Simulation summary

HSE06 hybrid DFT run on 3C-GaP, Au atom occupying a Ga lattice site, net spin 2 μB at charge 0 and 1 μB at charge -1 (remark: the spin is unsure; such energies were too low in their lab check) finished: photon energy of vertical emission on electron capture at charge 0, if radiative = 1.54 eV, vertical excitation energy from the defect level to the CBM, initial charge state -1 = 1.83 eV, vertical photoluminescence energy for hole capture at charge -1 = 0.43 eV, E_abs for hole photoemission to the valence band from q = 0 (vertical) = 0.72 eV
r2SCAN meta-GGA run on wurtzite GaN (P63mc), vacancy of Ga next to a vacancy of N, net spin 1 μB at charge -1 and 0 μB at charge -2 (remark: such energies were too low in their lab check) finished: photon energy of vertical emission on electron capture at charge -1, if radiative = 0.53 eV, vertical excitation energy from the defect level to the CBM, initial charge state -2 = 1.37 eV, vertical photoluminescence energy for hole capture at charge -2 = 1.00 eV, E_abs for hole photoemission to the valence band from q = -1 (vertical) = 1.83 eV